First-principles data

Calculations on Ce(AsO4)Br in C2/m with r²SCAN + spin-orbit coupling yield a valence spin splitting of 0.00 meV, a valence spin splitting coefficient α of 0.00 eV Å, a conduction spin splitting of 0.00 meV and a conduction spin splitting coefficient α of 0.00 eV Å. Calculations on C4H13NO6P2Zn in P-1 with r²SCAN + spin-orbit coupling yield a valence spin splitting of 0.00 meV, a valence spin splitting coefficient α of 0.00 eV Å, a conduction spin splitting of 0.00 meV and a conduction spin splitting coefficient α of 0.00 eV Å. Calculations on NaScCr2O8·2H2O in C2/c with r²SCAN + spin-orbit coupling yield a valence spin splitting of 0.00 meV, a valence spin splitting coefficient α of 0.00 eV Å, a conduction spin splitting of 0.00 meV and a conduction spin splitting coefficient α of 0.00 eV Å. With r²SCAN + spin-orbit coupling, we obtain for CdHF in No. 69 a valence spin splitting of 0.00 meV, a valence spin splitting coefficient α of 0.00 eV Å, a conduction spin splitting of 0.00 meV and a conduction spin splitting coefficient α of 0.00 eV Å. With r²SCAN + spin-orbit coupling, we obtain for AgBiP2Se6 in R-3 a valence spin splitting of 0.00 meV, a valence spin splitting coefficient α of 0.00 eV Å, a conduction spin splitting of 0.00 meV and a conduction spin splitting coefficient α of 0.00 eV Å. Calculations on In3TeCl7 in Cm with r²SCAN + spin-orbit coupling yield a valence spin splitting of 42 meV, a valence spin splitting coefficient α of 0.55 eV Å, a conduction spin splitting of 0.00 meV and a conduction spin splitting coefficient α of 0.22 eV Å. Calculations on C5H6N4OS in C2/c with r²SCAN + spin-orbit coupling yield a valence spin splitting of 0.00 meV, a valence spin splitting coefficient α of 0.00 eV Å, a conduction spin splitting of 0.00 meV and a conduction spin splitting coefficient α of 0.00 eV Å. Calculations on K3La3SnS8 in No. 166 with r²SCAN + spin-orbit coupling yield a valence spin splitting of 0.00 meV, a valence spin splitting coefficient α of 0.00 eV Å, a conduction spin splitting of 0.00 meV and a conduction spin splitting coefficient α of 0.00 eV Å. Calculations on RbAl(SO4)2 in P-3m1 with r²SCAN + spin-orbit coupling yield a valence spin splitting of 0.00 meV, a valence spin splitting coefficient α of 0.00 eV Å, a conduction spin splitting of 0.00 meV and a conduction spin splitting coefficient α of 0.00 eV Å. With r²SCAN + spin-orbit coupling, we obtain for LaMoN3 in C2/c a valence spin splitting of 0.00 meV, a valence spin splitting coefficient α of 0.00 eV Å, a conduction spin splitting of 0.00 meV and a conduction spin splitting coefficient α of 0.00 eV Å. With r²SCAN + spin-orbit coupling, we obtain for Zr2TiS6 in No. 12 a valence spin splitting of 0.00 meV, a valence spin splitting coefficient α of 0.00 eV Å, a conduction spin splitting of 0.00 meV and a conduction spin splitting coefficient α of 0.00 eV Å. With r²SCAN + spin-orbit coupling, we obtain for NaLi2AcBi2 in No. 164 a valence spin splitting of 0.00 meV, a valence spin splitting coefficient α of 0.00 eV Å, a conduction spin splitting of 0.00 meV and a conduction spin splitting coefficient α of 0.00 eV Å. Calculations on Sc2AlF9 in P-3m1 with r²SCAN + spin-orbit coupling yield a valence spin splitting of 0.00 meV, a valence spin splitting coefficient α of 0.00 eV Å, a conduction spin splitting of 0.00 meV and a conduction spin splitting coefficient α of 0.00 eV Å. With r²SCAN + spin-orbit coupling, we obtain for CuC3H6S3I in P-1 a valence spin splitting of 0.00 meV, a valence spin splitting coefficient α of 0.00 eV Å, a conduction spin splitting of 0.00 meV and a conduction spin splitting coefficient α of 0.00 eV Å. Calculations on C12H9Br2IN2Zn in No. 2 with r²SCAN + spin-orbit coupling yield a valence spin splitting of 0.00 meV, a valence spin splitting coefficient α of 0.00 eV Å, a conduction spin splitting of 0.00 meV and a conduction spin splitting coefficient α of 0.00 eV Å. Calculations on RbSeO2F in P21/m with r²SCAN + spin-orbit coupling yield a valence spin splitting of 0.00 meV, a valence spin splitting coefficient α of 0.00 eV Å, a conduction spin splitting of 0.00 meV and a conduction spin splitting coefficient α of 0.00 eV Å. Calculations on TiNb2O7 in No. 8 with r²SCAN + spin-orbit coupling yield a valence spin splitting of 0.00 meV and a conduction spin splitting of 0.00 meV. Calculations on CsLaCuCl5 in No. 15 with r²SCAN + spin-orbit coupling yield a valence spin splitting of 0.00 meV, a valence spin splitting coefficient α of 0.00 eV Å, a conduction spin splitting of 0.00 meV and a conduction spin splitting coefficient α of 0.00 eV Å. With r²SCAN + spin-orbit coupling, we obtain for InAlS3 in No. 36 a valence spin splitting of 6 meV and a conduction spin splitting of 0.00 meV. With r²SCAN + spin-orbit coupling, we obtain for Bi5Al3Cl12 in R-3c a valence spin splitting of 0.00 meV, a valence spin splitting coefficient α of 0.00 eV Å, a conduction spin splitting of 0.00 meV and a conduction spin splitting coefficient α of 0.00 eV Å. With r²SCAN + spin-orbit coupling, we obtain for Rb2TiSi6O15 in No. 9 a valence spin splitting of 0.00 meV and a conduction spin splitting of 0.00 meV. With r²SCAN + spin-orbit coupling, we obtain for RbSb2Se4 in P-1 a valence spin splitting of 0.00 meV, a valence spin splitting coefficient α of 0.00 eV Å, a conduction spin splitting of 0.00 meV and a conduction spin splitting coefficient α of 0.00 eV Å. With r²SCAN + spin-orbit coupling, we obtain for Na3ScSi2O7 in Pnma a valence spin splitting of 0.00 meV, a valence spin splitting coefficient α of 0.00 eV Å, a conduction spin splitting of 0.00 meV and a conduction spin splitting coefficient α of 0.00 eV Å. Calculations on BiTiNbO6 in No. 163 with r²SCAN + spin-orbit coupling yield a valence spin splitting of 0.00 meV, a valence spin splitting coefficient α of 0.00 eV Å, a conduction spin splitting of 0.00 meV and a conduction spin splitting coefficient α of 0.00 eV Å. With r²SCAN + spin-orbit coupling, we obtain for K2SrCeSe4 in No. 10 a valence spin splitting of 0.00 meV, a valence spin splitting coefficient α of 0.00 eV Å, a conduction spin splitting of 0.00 meV and a conduction spin splitting coefficient α of 0.00 eV Å. Calculations on RbNaTeF6 in No. 149 with r²SCAN + spin-orbit coupling yield a valence spin splitting of 4 meV and a conduction spin splitting of 0.00 meV. With r²SCAN + spin-orbit coupling, we obtain for Ba6RhAs2Cl3 in No. 12 a valence spin splitting of 0.00 meV, a valence spin splitting coefficient α of 0.00 eV Å, a conduction spin splitting of 0.00 meV and a conduction spin splitting coefficient α of 0.00 eV Å. With r²SCAN + spin-orbit coupling, we obtain for ZnSb2O3Cl2 in No. 62 a valence spin splitting of 0.00 meV, a valence spin splitting coefficient α of 0.00 eV Å, a conduction spin splitting of 0.00 meV and a conduction spin splitting coefficient α of 0.00 eV Å. Calculations on CsRbSrF4 in No. 107 with r²SCAN + spin-orbit coupling yield a valence spin splitting of 6 meV and a conduction spin splitting of 0.00 meV. Calculations on C13H22B2N2Zn in No. 2 with r²SCAN + spin-orbit coupling yield a valence spin splitting of 0.00 meV, a valence spin splitting coefficient α of 0.00 eV Å, a conduction spin splitting of 0.00 meV and a conduction spin splitting coefficient α of 0.00 eV Å. Calculations on CsMoO2(PO4) in No. 70 with r²SCAN + spin-orbit coupling yield a valence spin splitting of 0.00 meV, a valence spin splitting coefficient α of 0.00 eV Å, a conduction spin splitting of 0.00 meV and a conduction spin splitting coefficient α of 0.00 eV Å. With r²SCAN + spin-orbit coupling, we obtain for CsAuBr2 in No. 166 a valence spin splitting of 0.00 meV, a valence spin splitting coefficient α of 0.00 eV Å, a conduction spin splitting of 0.00 meV and a conduction spin splitting coefficient α of 0.00 eV Å.